Simulation summary

Bi3Se4 (R-3m) was studied in vdW-DF3-opt2, where its net spin moment equals 0.00 μ_B/atom.
Within DFT-r2SCAN, LiPd2Ag2 (P63/mmc, hexagonal) is found to have a net spin moment of 0.00 μ_B/atom.
Within r2SCAN+rVV10, LiPtH (P-6m2, hexagonal) is found to have a net spin moment of 0.00 μ_B/atom.
Hf2Ta (P-3m1, trigonal) was studied in DFT-r2SCAN, where its net spin moment equals 0.00 μ_B/atom.
Y2MnTe7 (Cmcm, orthorhombic) was studied in r2SCAN+rVV10, where its net spin moment equals 0.00 μ_B/atom.
Within rev-vdW-DF2, CdIn2GeAs4 (I-4, tetragonal) is found to have a net spin moment of 0.00 μ_B/atom.
Within HSE06+D3, Ca2Bi2TeI2 (R-3m, rhombohedral) is found to have a net spin moment of 0.00 μ_B/atom.
BiSiSe3 (R-3, rhombohedral) was studied in HSE06+D3, where its net spin moment equals 0.00 μ_B/atom.
Within r2SCAN+rVV10, LiSeH (P-3m1) is found to have a net spin moment of 0.00 μ_B/atom.
Within DFT-r2SCAN, KSc2Te4 (P2/m, monoclinic) is found to have a net spin moment of 0.00 μ_B/atom.
Within DFT-r2SCAN, YPd2Sb (Fm-3m, cubic) is found to have a net spin moment of 0.00 μ_B/atom.
K6Hf2ZrTe6Cl3 (P-31m, trigonal) was studied in r2SCAN+rVV10, where its net spin moment equals 0.00 μ_B/atom.